Task: estimate the PBEsol result for the (11$\bar{2}$0) surface plane of trigonal H6 Ir1 Li1 Rb2 (P$\bar{3}$m1) (11.8 Å thin film).
Answer: surface energy 0.32 J/m^2